DFT results

compound; symmetry; case; theory; remark; result
intermetallic AuGa2; Fm-3m; neutral H interstitial defect, 24-atom cell; r2SCAN; -; electronic DOS in a window of about ±0.4 eV centered on the Fermi energy 0.257 states/eV per atom
intermetallic AgCu2Sn (100); P2_1/m; 10.0 Å film; SevenNet-0 (machine-learned potential); -; surface energy per unit area 0.62 J/m2
marcasite iron ditelluride (001); Pnnm; 5.8 Å film; PBE; doubtful; electronic DOS in a window of about ±0.2 eV centered on the Fermi energy 1.208 states/eV per atom
tiemannite (mercury selenide); -; (110) face, 13.0 Å film; PBEsol; -; surface energy per unit area 0.20 J/m2
ordered AlP0.8As0.2; Imm2; -; r2SCAN; -; hole eff. mass (directional harmonic avg.) 0.449 m_e
aluminum monoxycarbide (11-20); P-6m2; 6.9 Å film; HSE06@PBE; -; calculated direct gap E_g,dir 3.598 eV
Mo2RuN3; Cc; neutral Mo vacancy (site 2 of 2), 36-atom cell; LDA; -; electronic DOS in a window of about ±0.4 eV centered on the Fermi energy 0.520 states/eV per atom
Al2InSbAs2 (100); Imm2; 8.4 Å film; MACE-MPA-0+D3(BJ) (machine-learned potential); -; surface energy per unit area 0.69 J/m2